| formula | space group | case | theory | remark | valence band maximum below the vacuum level [eV] |
|---|---|---|---|---|---|
| BeCdSn2As4 | I-4 | (100) surface, 5.8 Å film | HSE06 | - | 5.02 |
| (001) Mg3O6W surface | P2_1/c, no. 14 | 11.3 Å slab | rev-vdW-DF2 | - | 5.98 |
| BiTe4Tl5 | - | (110) slab, ~9 Å thick, indexed on the ordered crystal's axes | HSE12s | - | 4.68 |
| (010) S6Sn5 surface | C2/m, no. 12 | 11.2 Å slab | HISS | - | 5.47 |
| Tl2PdClBr3 | Amm2 | (010) surface, 20.2 Å film | mBEEF | - | 5.65 |
| Bi2Po3 | R-3m, no. 166 | 2D sheet, 1 ML | HSE06+D3(BJ) | - | 5.18 |
| Ca2O6PbSn | - | (010) slab, ~12 Å thick, indexed on the ordered crystal's axes | HSE06 | - | 7.20 |
| (100) AsF5Fr2O surface | I4mm, no. 107 | 6.4 Å slab | r2SCAN | - | 6.04 |
| RhSbSe4 | C2/m, no. 12 | 2D sheet, layer count 3 | HISS+SOC | - | 6.27 |
| ZnTiF6 | R-3 | (11-20) surface, 13.3 Å film | r2SCAN | - | 9.07 |
| (110) O7Sr2Ta2 surface | C2/m, no. 12 | 11.2 Å slab | r2SCAN+D3(BJ) | - | 6.27 |
| AsBrCdHg | Pmma, no. 51 | 2D sheet, 1 ML | SG4 | - | 5.37 |
| (010) orthorhombic CKNS surface | - | 13.1 Å slab | HSE06@PBE | - | 6.65 |
| (100) AgGaS2 surface | Pmn2_1, no. 31 | 7.8 Å slab | PBEsol | - | 5.86 |
| (11-20) CeO6Ti2 surface | P-31m, no. 162 | 5.1 Å slab | HSE06 | - | 7.88 |
| (100) K2O4PTl surface | Imm2, no. 44 | 8.5 Å slab | HSE06 | - | 5.99 |
| (010) ordered Cd0.2Hg0.2Zn0.6Te surface | Cm, no. 8 | 6.6 Å slab | PBEsol | - | 5.15 |
| (100) AgO4PZn surface | I-4, no. 82 | 10.2 Å slab | HSEsol | - | 8.07 |
| (010) ordered Ga0.4Al0.6P0.2As0.8 surface | Imm2, no. 44 | 8.0 Å slab | r2SCAN | - | 5.53 |
| Cd3SeTe2 | Cc | (010) surface, 13.5 Å film | SOGGA | - | 5.28 |
| (100) CSi7 surface | I-42m, no. 121 | 5.2 Å slab | HSE06 | - | 4.54 |
| (100) BiMgRb surface | P4/nmm, no. 129 | 9.9 Å slab | LDA | - | 3.48 |
| InSbSnTe4 | R3m, no. 160 | 2D sheet, 1 ML | HSE06 | doubtful | 5.43 |
| ordered In0.5Ga0.5S0.5Se0.5 | P3m1, no. 156 | 2D sheet, layer count 4 | rVV10 | doubtful | 5.85 |